* TeOSe (space group #11): HSE06+D3(BJ) calculated maximum gap around the Fermi energy 1.956 eV, calculated highest occupied to lowest unoccupied eigenvalue gap 1.956 eV
* Ba$_3$Sc$_2$WO$_9$ (space group #164), neutral vacant O site (next to 1 W), 30 atoms per supercell: DSH calculated maximum gap around the Fermi energy 2.435 eV, calculated highest occupied to lowest unoccupied eigenvalue gap 1.593 eV, net spin magnetisation per cell 0.000 Bohr magnetons, max. atomic spin moment m$_s$ 0.315 Bohr magnetons
* chalcopyrite copper aluminum telluride, Be substitutional on Al, site fraction 1/8: LDA calculated maximum gap around the Fermi energy 1.109 eV, calculated highest occupied to lowest unoccupied eigenvalue gap 0.000 eV [observed: undoped CuAlTe2 (chalcopyrite, I-42d): band gap 2.06 eV (300 K)]
* ZrTi2Sn2S10 (space group P3m1): vdW-DF3-opt2 calculated maximum gap around the Fermi energy 0.418 eV, calculated highest occupied to lowest unoccupied eigenvalue gap 0.418 eV
* SnGe$_4$Se$_3$Te$_2$ (space group #8), neutral vacant Se site (site 1 of 3), 30 atoms per supercell: HSE06 calculated maximum gap around the Fermi energy 0.340 eV, calculated highest occupied to lowest unoccupied eigenvalue gap 0.023 eV
* Na$_3$CrH$_6$ (space group #148), Zn substitutional on Cr, site fraction 1/7: HSE06 calculated maximum gap around the Fermi energy 1.920 eV, calculated highest occupied to lowest unoccupied eigenvalue gap 1.109 eV, net spin magnetisation per cell 19 Bohr magnetons, max. atomic spin moment m$_s$ 2.350 Bohr magnetons
* magnesium orthosilicate (space group #164): HSE06 calculated maximum gap around the Fermi energy 6.661 eV, calculated highest occupied to lowest unoccupied eigenvalue gap 6.661 eV [observed: Mg2SiO4 (forsterite, Pnma): band gap 8.7 eV (300 K, normal-incidence specular reflectance)]
* Hf$_3$SnO$_8$ (space group #3): r²SCAN+D3(BJ) calculated maximum gap around the Fermi energy 4.413 eV, calculated highest occupied to lowest unoccupied eigenvalue gap 4.413 eV